Simulation summary

compound; symmetry; method; result; experiment
TiZn2Sn; P4/mmm; DFT (r2SCAN); "theoretical density 7.46 g/cm^3; energy relative to competing phases 31 meV atom⁻¹; crystal binding energy relative to isolated atoms 2.93 eV/atom; DOS at E_F 0.30 per eV per atom"; -
MoBS3; P-3m1; r2SCAN+rVV10; "theoretical density 4.14 g/cm^3; energy relative to competing phases 13 meV atom⁻¹; crystal binding energy relative to isolated atoms 5.08 eV/atom"; -
orthorhombic tantalum rhenium boride Ta7Re4B4 (121); Immm, no. 71; DFT (r2SCAN); surface energy per unit area 3.39 J/m2; -
monoclinic lanthanum technetium oxide LaTcO5; Cc, no. 9; r2SCAN with independent particles and HSE06's gap, at long wavelengths; "static birefringence Δn (IPA) 0.339; n(0) (IPA) 2.33"; -
tetragonal Ta14Zn19Te18S4; P-4m2, no. 115; DFT (r2SCAN); "minimum plasma energy ħω_p over all directions 0.02 eV; largest principal plasma frequency 2.08 eV; a-axis plasma frequency 2.08 eV; plasma frequency along the b axis 2.08 eV; ω_p (E ∥ c) 0.02 eV; RMS Fermi velocity v_F,rms 3.93 10⁵ m/s"; -
monoclinic BeGe4O9; Pm, no. 6; hybrid DFT (HSE06); "theoretical minimum direct energy gap 4.18 eV; theoretical band gap including spin-orbit coupling 4.18 eV; theoretical density 5.73 g/cm^3; energy relative to competing phases 26 meV atom⁻¹"; -
CoGeNb2O8; C2/m; r2SCAN+U, with HSE06's ε∞; low-frequency dielectric constant 45.0; -
orthorhombic Sr-Pd-Al compound Sr2Pd2Al (011); Immm, no. 71; DFT (r2SCAN); surface energy per unit area 0.70 J/m2; -
K4PtHf4O12; P-3m1; DFT (r2SCAN); formation energy from the elements -2.77 eV/atom; -
orthorhombic Ca-Cu-Al compound CaCu2Al (110); Pna2_1, no. 33; DFT (PBEsol); surface energy per unit area 1.02 J/m2; -
wurtzite BP; -; DFT (r2SCAN); "theoretical density 2.97 g/cm^3; energy relative to competing phases 14 meV atom⁻¹; crystal binding energy relative to isolated atoms 5.26 eV/atom"; BP (F-43m): density 2.9 g/cm³, cohesive energy 5.04 eV per atom (heats of formation)
TiP-type HfAs (10-12); P6_3/mmc, no. 194; DFT (r2SCAN); electron work function 3.54 eV; -